Calculated properties

Formula, Symmetry, System, Method, Remark, Isotropic part of the ¹⁷O hyperfine tensor [MHz], ¹⁷O anisotropic hfi parameter (A∥ − a)/2 [MHz], Oxygen-17 quadrupole coupling constant (QCC) [MHz], N↑ − N↓ in the atom's Voronoi cell [electrons]
quartz (SiO2), No. 154, "fluorine–arsenic defect pair (FO–AsSi), charge +1, spin 1/2, about C1 symmetry, nucleus: O with 2 Si at 1.61 to 1.63 Å, 3.13 Å from the atom with the most spin", PBEsol on HSE06 geometries, this charge is never the stable one, -4.05, -1.77, -4.93, 0.014